Compound & Space group & System & Functional & Remark & Result \\
\hline
SiO$_{2}$/4H-SiC (polar faces) & - & O vacancy (charge 0; 2.5 Å into the amorphous SiO2 from the interface at the C face (000-1) of 4H-SiC; nearest its centre are Si at 1.3 Å, Si at 1.4 Å and O at 2.3 Å) in a stack & PBEsol on HSE06 geometries & atoms' shifts narrowly missed their lab check; one small model of the interface & initial-state O 1s core-electron binding energy shift (ΔCEBE) induced by the defect on one atom lying 2.6 Å from its centre, the highest in value of 3 classes at that radius 0.09 eV; initial-state shift in the 1s binding energy of one oxygen atom caused by the defect centered 2.8 Å away 0.06 eV; initial-state shift in the 1s binding energy of one carbon atom caused by the defect centered 3.0 Å away 0.08 eV; initial-state shift in the 1s binding energy of one oxygen atom caused by the defect centered 3.1 Å away 0.01 eV; initial-state shift in the 2p binding energy of one silicon atom caused by the defect centered 3.2 Å away 0.06 eV; initial-state shift in the 1s binding energy of one oxygen atom caused by the defect centered 3.2 Å away 0.07 eV \\
hydroxylated α-Al$_{2}$O$_{3}$(0001), with 15.3 bridging OH per nm² & - & reaction O-H* + Ta(OEt)5 → O-Ta(OEt)4* + EtOH (first ligand exchange), 1.37 nm² surface cell & HSE06-D3(BJ)//r2SCAN+rVV10 & r2SCAN+rVV10 missed its lab check on barriers; crowded by its periodic images & transition-state energy above the adsorbed reactants 0.60 eV; ΔE‡ relative to separated reactants -1.60 eV; reverse barrier height measured from the adsorbed product state 0.62 eV \\
bare tetragonal SrTiO3(001), SrO-ended & - & ordered monolayer of the thiol C4H10S (R-SH → RS* + H*, R = butyl, H* on a surface anion), areal density 4.95 nm⁻², 3-molecule supercell & r2SCAN+rVV10 on rev-vdW-DF2 geometries & this kind of calculation missed its lab check; such changes were mostly too negative; protons moved, so the layer isn't quite the equation's product & WF shift vs. uncoated substrate (flat-band vacuum-level step) 2.07 eV \\
intermetallic Os$_{2}$Al$_{3}$ & I4/mmm & free-standing [110] NW (diameter 0.44 nm), 5 atoms/cell, cell formula Al$_{3}$Os$_{2}$ & r2SCAN & partly reconstructed from the ideal cut; magnetic here, unlike the bulk, perhaps spuriously & largest atomic moment, m$_{max}$ 0.32 Bohr magnetons; minimum local magnetic moment (negative if antiparallel to the largest) -0.01 Bohr magnetons; sum of local magnetic moments per 5-atom cell 0.52 Bohr magnetons \\
Mn-doped InAs (F-43m, 5.6×10²⁰ cm⁻³, 3.12% of In sites substituted) & - & ordered doping with neutral centers, lattice parameters constrained to undoped r2SCAN+rVV10 values, excluding spin-orbit coupling & TASK on r2SCAN geometries & the same calculation in HSE06 missed its lab check & optical band gap widening of the undoped host with the same number of holes in the rigid-band model 0.365 eV; Drude effective mass for an equal density of holes in the rigid bands of the undoped host 0.460 m₀; bare plasma frequency ω$_{p}$ of the pristine host under rigid-band p-type doping to the same carrier density 1.29 eV \\
elementary step Al(CH$_{3}$)F* + * → AlF* + CH$_{3}$* on Rh(100) & - & - & rev-vdW-DF2 & this method missed its lab check; no saddle was found on the path & proposed-path barrier height above the adsorbed initial state 0.00 eV \\
Ir(111)/Pca2_1-Hf$_{0.5}$Zr$_{0.5}$O$_{2}$(111)/Ir(111) junction in short circuit & - & 6 cation planes thick, ordered alloy, fcc Ir strained to fit the film, abrupt single-domain model, polarization counted from cubic fluorite, with 1/2 O added and 1/2 H added for each outermost cation at its top interface & RPBE on r2SCAN+rVV10 geometries & not checked against measurements; such voltages were far off in lab checks, mostly with the wrong sign & built-in bias V$_{bi}$ (TE minus BE electron barrier, D = 0) 0.38 V \\
gaseous Y(NEtMe)2(OH) & - & name: bis(ethylmethylamido)(hydroxo)yttrium & binary-encounter-Bethe (BEB) theory on G0W0 levels//ωB97X-D3(BJ) & not checked against measurements & electron-impact TICS at 8 eV 0.136 Å²; electron-impact TICS at 10 eV 1.03 Å²; electron-impact TICS at 12 eV 2.41 Å²; electron-impact TICS at 15 eV 5.72 Å²; electron-impact TICS at 20 eV 12.5 Å²; electron-impact TICS at 30 eV 21.9 Å² \\
diamond cubic Si & Fd-3m & interstitial Si, net spin 0 μB at charge +2 and 1 μB at charge +1 & HISS & one charge is never the lowest (negative U); such barriers missed their lab check, and real ones can be far lower & ΔE$_{b}$ for hole capture, q = +1 (classical, from potential energy curves along the configuration coordinate) 0.13 eV \\
gas-phase dissociation HfH(NMe2)3⁺ → HfH(NMe2)2 + NMe2⁺ (rearranged) & - & - & ωB97M-V//ωB97X-D3(BJ) & not checked against measurements & energy change on dissociation at 0 K 2.67 eV \\
β-trisilicon tetranitride & - & aluminum–oxygen defect pair (Al$_{Si}$–O$_{N}$), on N bonded to 3 Si at 1.73 Å on average, magnetization 1 μB per cell at charge -1 and 0 μB per cell at charge -2 & DD-r2SCAN & one charge is never the lowest (negative U); the pair isn't bound at some charges; such values missed their lab check & FWHM at 0 K of the luminescence from hole capture by a centre of charge -2 0.65 eV \\
bixbyite In2O3 & Ia-3 & Cd on In's site, on the In site with 6 O neighbours at a mean 2.19 Å, net spin 2 μB at charge +1 and 1 μB at charge 0 & r2SCAN + one-dimensional multiphonon theory with HSE06 coupling & the same atoms are lower as another defect; from an extrapolated curve; other routes probably dominate; such values missed their lab check badly, and real capture can be far faster & direct multiphonon-emission cross section for conduction-band electron capture at 300 K, q = +1 3.4e-23 cm² \\